According to HSE06, the vanadium molybdenum sulfide V3MoS6 (space group P6_322, #182) has a largest magnitude of the magnetisation integrated over one V-centred atomic sphere of 1.37 μ_B and a largest magnitude of the magnetisation integrated over one Mo-centred atomic sphere of 0.69 μ_B.